Calculated properties

compound  system  method  remark  electron-impact TICS at 12 eV [Å²]  electron-impact TICS at 15 eV [Å²]  electron-impact TICS at 20 eV [Å²]  electron-impact TICS at 30 eV [Å²]  electron-impact TICS at 50 eV [Å²]  electron-impact TICS at 70 eV [Å²]
gaseous Ga(vinyl)3  name: trivinylgallium  binary-encounter-Bethe (BEB) theory on G0W0 levels//ωB97X-D3(BJ)  not checked against measurements  1.18  3.37  7.53  13.4  18.0  18.9
gaseous IrOF  name: fluorooxoiridium  binary-encounter-Bethe (BEB) theory on G0W0 levels//ωB97X-D3(BJ)  not checked against measurements  0.279  1.01  2.60  5.02  7.19  7.88